First-principles data

crystal  symmetry  method  ΔEf [eV/atom]
Rb3TlLa2In2O8  C2/m, No. 12  HSE06  -1.96